| Crystal | Space group | Case | Functional | Remark | Result |
|---|---|---|---|---|---|
| Mo | Im-3m | randomly distributed Ta_Mo substitutional defects, defect-to-lattice-site ratio 12.0:100 | PBEsol | - | shortest Ta–Ta distance 2.74 Å; d_min(Ta–Mo) 2.68 Å; shortest Mo–Mo distance 2.66 Å |
| bare C54-TiSi2(001) | - | F atom (bonded to Ti of the surface) of reacted TaF5 (split into F4Ta (on Si and Ti) and F (on Ti)), coverage 0.64 per nm² | RPBE ΔSCF on r2SCAN+rVV10 geometries | not checked against measurements; the thin slab distorts; the surface is metastable, as it has a lower form; other products may be lower | ΔE_B(F 1s) + Φ(adsorbate-free surface), relative to the average over 5 F bonded to Ta in gaseous TaF5 -5.60 eV |
| cleavage of the Si–Si bond in the Si cluster model SiH(SiH3)2-SiH3 by aqueous HF2⁻ | - | with 2 extra explicit water molecules and 1 M etchant, via an associative route other than the lowest route identified | DLPNO-CCSD(T)/CBS//B3LYP-D4 plus ωB97M-V/SMD solvation | this method missed its lab check | maximum Gibbs energy rise from the reactants or any minimum to a later transition state at 25 °C 119.5 kJ mol⁻¹ |
| Si0.5Ge0.5(100) slab with one Si-bound OH and one Ge-bound H per dimer, alternating between the two sides of the row | - | O atom (in C5H2F6O2; bonded to H and C; donating an H bond to O) of reacted hexafluoroacetylacetone (enol) (inserted into a surface Ge-Si bond), 0.82 nm⁻² coverage | r2SCAN ΔSCF on r2SCAN+rVV10 geometries | not checked against measurements; one random arrangement of the alloy; other products may be lower | O 1s XPS chemical shift vs. O bonded to H and C in gaseous hexafluoroacetylacetone -2.61 eV; initial-state part of the O 1s shift (relative to O bonded to H and C in gaseous Hhfac) -1.34 eV; final-state (screening) part of the O 1s shift (relative to O bonded to H and C in gaseous Hhfac) -1.27 eV |
| WF6 adsorbed on fluorinated rutile GeO2(110) with 5.6 terminal and 5.6 bridging F per nm² | - | adsorbed without dissociation, 0.93/nm² | r2SCAN+rVV10 | - | adsorption-induced deformation energy of the surface 0.00 eV; adsorbate strain energy (distortion/interaction analysis) 0.00 eV; interaction energy of adsorbate and substrate frozen in their adsorbed geometries -0.35 eV; nonlocal dispersion component of E_ads -0.25 eV |
| short-circuited Au(111)/Pca2_1-ZrO2(001)/Au(111) heterostructure | - | thickness 8 cation planes, fcc Au electrodes strained to the film's lattice, abrupt monodomain model, polarization counted from the cubic fluorite reference, planes counted from the electrode P points away from | r2SCAN+rVV10 | not checked against measurements; an electrode reconstructed | local density of states at the Fermi energy in cation plane 1 0.0078 per eV per cation; local density of states at the Fermi energy in cation plane 2 0.00058 per eV per cation; local density of states at the Fermi energy in cation plane 3 4e-05 per eV per cation; local density of states at the Fermi energy in cation plane 4 5.6e-06 per eV per cation; local density of states at the Fermi energy in cation plane 5 2.4e-05 per eV per cation; local density of states at the Fermi energy in cation plane 6 0.00026 per eV per cation |
| Mn_4 on ML 1T-PtSe2 | - | lowest in energy among the flat-lying isomers | r2SCAN+rVV10 | the flat form isn't level | minimum intra-cluster Mn-Mn bond length 2.68 Å; d_min(Se_surf) 2.57 Å; q_B(cluster) 2.23 e; Hirshfeld-partitioned net spin moment on the supported cluster 9.4 μB; energy to detach the cluster from the support with its shape held frozen (positive if bound) 5.44 eV |
| H-covered Si(110) with one adatom bound to each topmost Si | - | etch step H2O2(g) → H2O (near the surface, with no covalent bond to it) + O (on the site's own Si and its neighbour Si), with the surface's Si-Si (the named bond) parted (the first reaction of H2O2 near the Si-Si chain bond of (*Si)(*SiH)Si(OH)2; once the site has reacted with 1 H2O), 1.25 nm² surface cell | r2SCAN+rVV10 | - | TS bond distance of the O–O bond cleaved in the reaction 1.68 Å; transition-state imaginary frequency ν‡ (lower limit) 333 cm-1 |